First-principles data

binary-encounter-Bethe (BEB) theory on Hartree-Fock orbitals with an ωB97M-V threshold run on gaseous CrO2(OEt)2, name: diethoxodioxochromium (remark: not checked against measurements; its ionization threshold is unsure) finished: peak total electron-impact ionization cross section = 17.8 Å², electron energy at the peak of the ionization cross section = 92 eV